r2SCAN+U predicts that VBaF₆ (P1̄) has a closest V–F contact distance of 1.81 Å and a closest Ba–F contact distance of 2.77 Å. DFT (r2SCAN) predicts that HoPS (Pnma) has a nearest-neighbour P–P distance of 2.24 Å and a closest Ho–S contact distance of 2.72 Å. DFT (r2SCAN) gives TaTmSr₂O₆ (P2₁/c) a closest Ta–O contact distance of 1.99 Å, a closest Tm–O contact distance of 2.20 Å and a closest Sr–O contact distance of 2.52 Å. DFT (r2SCAN) gives Eu2ZnP2 (Cmc21) a closest Zn–P contact distance of 2.43 Å and a closest Eu–P contact distance of 2.86 Å. DFT (r2SCAN) gives elpasolite InNaK₂F₆ a closest In–F contact distance of 2.07 Å, a closest Na–F contact distance of 2.20 Å and a closest K–F contact distance of 3.02 Å. DFT (r2SCAN) gives RhInBa₃O₆ (R3̄c) a closest Rh–O contact distance of 2.08 Å, a closest In–O contact distance of 2.23 Å and a closest Ba–O contact distance of 2.67 Å. DFT (r2SCAN) gives Cu₂Sr₃O₆ (I4/mmm) a closest Cu–O contact distance of 1.94 Å and a closest Sr–O contact distance of 2.47 Å. r2SCAN+rVV10 predicts that PbSe₂ (Pa3̄) has a nearest-neighbour Se–Se distance of 2.37 Å and a closest Pb–Se contact distance of 3.06 Å. r2SCAN+U gives MnNa₂GeO₄ (Pc) a closest Ge–O contact distance of 1.76 Å, a closest Mn–O contact distance of 2.03 Å and a closest Na–O contact distance of 2.25 Å. DFT (r2SCAN) gives Bi₂P₄O₁₃ (C2/c) a closest P–O contact distance of 1.49 Å and a closest Bi–O contact distance of 2.21 Å. r2SCAN+U predicts that NiMgCaF₆ (P3̄1c) has a closest Mg–F contact distance of 1.98 Å, a closest Ni–F contact distance of 2.01 Å and a closest Ca–F contact distance of 2.28 Å. DFT (r2SCAN) predicts that Ti7P4 (C2/m) has a closest Ti–P contact distance of 2.41 Å. DFT (r2SCAN) gives tetragonal AgO a closest Ag–O contact distance of 2.03 Å. DFT (r2SCAN) predicts that Ag₂P₂O₇ (C2/c) has a closest P–O contact distance of 1.50 Å and a closest Ag–O contact distance of 2.10 Å. r2SCAN+U gives Ti₂FeCaO₆ (P4₂/nmc) a closest Ti–O contact distance of 1.94 Å, a closest Fe–O contact distance of 2.05 Å and a closest Ca–O contact distance of 2.33 Å. DFT (r2SCAN) predicts that Zn₄CdSe₄S (Imm2) has a closest Zn–S contact distance of 2.33 Å, a closest Zn–Se contact distance of 2.45 Å and a closest Cd–S contact distance of 2.54 Å. DFT (r2SCAN) predicts that Li₂B₄O₇ (I4₁cd) has a closest B–O contact distance of 1.35 Å and a closest Li–O contact distance of 1.96 Å. r2SCAN+rVV10 predicts that Y₂Cs₃Br₉ (R3̄c) has a closest Y–Br contact distance of 2.70 Å and a closest Cs–Br contact distance of 3.82 Å. DFT (r2SCAN) gives AlGaO₃ (Pna2₁) a closest Al–O contact distance of 1.75 Å and a closest Ga–O contact distance of 1.86 Å. DFT (r2SCAN) predicts that LuAsO4 (I41/amd) has a closest As–O contact distance of 1.69 Å and a closest Lu–O contact distance of 2.25 Å. DFT (r2SCAN) predicts that HfGeB₂O₆ (R3̄) has a closest B–O contact distance of 1.38 Å, a closest Hf–O contact distance of 2.08 Å and a closest Ge–O contact distance of 2.38 Å. DFT (r2SCAN) predicts that Sc₂GeO₅ (C2/c) has a closest Ge–O contact distance of 1.73 Å and a closest Sc–O contact distance of 1.99 Å. r2SCAN+rVV10 predicts that CrGa₂S₄ (P1̄) has a closest Ga–S contact distance of 2.21 Å and a closest Cr–S contact distance of 2.43 Å. r2SCAN+rVV10 predicts that AuSb₂F₁₂ (P1̄) has a closest Sb–F contact distance of 1.85 Å and a closest Au–F contact distance of 2.12 Å.